Calculated properties

Mo4S6TeSe, two-dimensional structure / WC (remark: doubtful) / electron affinity 4.25 eV